Simulation summary

formula  symmetry  system  functional  remark  result  measured
ordered Sn0.5Ge0.5O2  Cmmm, orthorhombic  (100) facet, 12.9 Å thick layer  DFT-LDA  -  ionization potential (IP) 8.19 eV  -
Ga5AlAs6  P3m1, trigonal  titanium substitutional on gallium (Ti_Ga) (site 1 of 5), 1-in-15 replacement  DFT (PBE)  doubtful: the moment doesn't fit the electron count, so bands are partly filled on this k-mesh  total spin magnetic moment of the cell 0.780 μB; maximum local spin moment 0.507 μB  -
TiTaNbC3  I4mm  neutral Ti-on-Nb antisite, 30-atom cell, from the pure elements  PET-OMat-S (machine-learned potential)  -  formation energy E_f -0.88 eV  -
Li2BaMgP2O8  P-3  Ge substituting for P, 1 in 6  revPBE  -  total spin magnetic moment of the cell 1 μB; maximum local spin moment 0.459 μB  -
AgBiS2  R-3m  (11-20) surface, 6.0 Å film  DFT (PBE)  doubtful: it includes the strain energy of another functional's geometry  specific surface energy 0.52 J/m2  -
Mn3NiTe4  P2/m, monoclinic  -  SevenNet-0 (machine-learned potential)  -  Voigt–Reuss–Hill shear modulus 21.92 GPa; polycrystalline Young's modulus (Hill) 57.70 GPa  -
KH2N  P42/ncm  (100) surface, 5.0 Å film  DFT (PBEsol)  -  ionization potential (IP) 3.46 eV  -
CsRbSiBrI5  Imm2, orthorhombic  (010) facet, 4.0 Å thick layer  HSE06@PBE  -  calculated smallest direct gap 1.853 eV  -
ordered Hf0.5Zr0.25Ti0.25NBr  Fmm2, orthorhombic  nanosheet, 1 monolayer  HSEsol  doubtful  ionization potential (IP) 7.16 eV  -
Ti5C2N3  R-3m, rhombohedral  boron substitutional on carbon (B_C), x_B = 16.7%  DFT (PBEsol)  -  DOS near E_F (about ±0.4 eV) 0.318 states/eV per atom  -
AgCdIn  Fmmm, orthorhombic  (110) facet, 4.7 Å thick layer  DFT-LDA  -  specific surface energy 0.78 J/m2  -
lithium niobite (LiNbO2)  -  neutral missing niobium atom (v_Nb), periodic cell with 32 atoms  DFT-LDA  -  calculated largest energy gap near the Fermi level 0.236 eV; calculated E_LUMO − E_HOMO 0.000 eV  -
TaMo  Cmmm  (010) surface, 7.0 Å film  DFT (PBE)  -  DOS near E_F (about ±0.2 eV) 1.020 states/eV per atom  -
ordered In0.5Ga0.5Te  R-3m, rhombohedral  -  r2SCAN meta-GGA  -  DOS near E_F (about ±0.4 eV) 0.408 states/eV per atom  -
KNaTe  Pnma  -  BLYP  -  calculated smallest direct gap 1.929 eV  -
ordered In0.4Ga0.6As  Cm, monoclinic  -  HSE06+D4  -  calculated largest energy gap near the Fermi level 0.611 eV; calculated E_LUMO − E_HOMO 0.611 eV  In0.4Ga0.6As (alloy, F-43m): band gap 0.9 eV (polycrystal, direct, n-type, extrapolated to 0 K, optical absorption)
HfMoCN  P3m1, trigonal  (11-20) facet, 4.5 Å thick layer  r2SCAN meta-GGA  -  DOS near E_F (about ±0.2 eV) 0.672 states/eV per atom  -
ordered Cd0.5Zn0.5Te  P3m1, trigonal  (11-20) facet, 11.0 Å thick layer  r2SCAN+D3(BJ)  doubtful: it includes the strain energy of another functional's geometry  specific surface energy 0.33 J/m2  -
HfTaSi2  R-3m, rhombohedral  neutral missing tantalum atom (v_Ta), periodic cell with 28 atoms  DFT (PBEsol)  -  DOS near E_F (about ±0.4 eV) 0.511 states/eV per atom  -
6R-TaS2  R3m  P substituting for S (site 4 of 4), 1 in 16  r2SCAN+rVV10  -  substitution energy E_sub 2.09 eV  -
Hf2TaS5Se  Cm, monoclinic  nanosheet, number of layers: 2  PBE+D3(BJ)  -  DOS near E_F (about ±0.2 eV) 0.296 states/eV per atom  -
TiRu2Cu  P4/mmm  (110) surface, 4.3 Å film  DFT (PBE)  -  calculated E_g 0.00 eV  -
Bi2O2Se  I4/mmm  (101) surface, 7.5 Å film  PBE+D3(BJ)  doubtful: it includes the strain energy of another functional's geometry  specific surface energy 0.66 J/m2  -
gray antimony (Sb)  -  (0001) facet, 18.4 Å thick layer  r2SCAN+D3(BJ)  -  work function φ 4.25 eV  Sb (rhombohedral, R-3m): work function 4.6 eV